Calculated properties

compound  symmetry  case  theory  theoretical band gap [eV]  experimental value
scheelite-type BaMoO4  I41/a  start: r²SCAN  GW (G0W0@r2SCAN)  6.6  optical gap = 4.3 eV (scheelite, powder, solid-state synthesis at 900 C, crystallite size 154 nm, UV-Vis absorption)
Tl3BiCl6  P42/m  -  HSE06  3.5  -
BaCu2Sb2  P4/nmm  -  r2SCAN  0.0  -
InAg40Sb7S32  Cm  -  r2SCANh  1.5  -